DFT (r2SCAN) gives Bi on the Ga site (Bi_Ga) in corundum-type gallium oxide a nearest-neighbor Bi-O distance (charge state +2) of 2.05 Å, a Bi off-site displacement, q = +2 of 0.01 Å, a nearest-neighbor Bi-O distance (charge state +1) of 2.13 Å, a Bi off-site displacement, q = +1 of 0.14 Å, a nearest-neighbor Bi-O distance (charge state 0) of 2.20 Å and a Bi off-site displacement, q = 0 of 0.28 Å.
hybrid DFT (HSE06) gives Bi on the Sn site (Bi_Sn) in α-tin monoxide a nearest-neighbor Bi-O distance (charge state +1) of 2.20 Å and a Bi off-site displacement, q = +1 of 0.01 Å.
hybrid DFT (HSE06) gives Bi on the Mg site (Bi_Mg) in magnesium oxide [Fm-3m, cubic] a nearest-neighbor Bi-O distance (charge state +3) of 2.07 Å, a Bi off-site displacement, q = +3 of 0.00 Å, a nearest-neighbor Bi-O distance (charge state +2) of 2.17 Å, a Bi off-site displacement, q = +2 of 0.01 Å, a nearest-neighbor Bi-O distance (charge state +1) of 2.26 Å and a Bi off-site displacement, q = +1 of 0.00 Å.
DD-RSH-CAM gives Bi on the Hf site (Bi_Hf) in monoclinic hafnium oxide a nearest-neighbor Bi-O distance (charge state +1) of 2.05 Å, a Bi off-site displacement, q = +1 of 0.03 Å, a nearest-neighbor Bi-O distance (charge state -1) of 2.14 Å and a Bi off-site displacement, q = -1 of 0.09 Å.
DFT (r2SCAN) gives Bi on the Cu site (Bi_Cu) in cuprous oxide [Pn-3m, cubic] a nearest-neighbor Bi-O distance (charge state -1) of 2.37 Å and a Bi off-site displacement, q = -1 of 0.49 Å.
hybrid DFT (HSE06) gives Bi on the Ta site (Bi_Ta) in B-tantalum pentoxide a nearest-neighbor Bi-O distance (charge state +2) of 1.97 Å, a Bi off-site displacement, q = +2 of 0.27 Å, a nearest-neighbor Bi-O distance (charge state +1) of 2.02 Å, a Bi off-site displacement, q = +1 of 0.16 Å, a nearest-neighbor Bi-O distance (charge state 0) of 1.98 Å and a Bi off-site displacement, q = 0 of 0.04 Å.
DFT (r2SCAN) gives Bi on Sn's site in Zn2SnO4 [P4122] a nearest-neighbor Bi-O distance (charge state +1) of 2.08 Å, a Bi off-site displacement, q = +1 of 0.01 Å, a nearest-neighbor Bi-O distance (charge state 0) of 2.17 Å, a Bi off-site displacement, q = 0 of 0.08 Å, a nearest-neighbor Bi-O distance (charge state -1) of 2.24 Å and a Bi off-site displacement, q = -1 of 0.14 Å.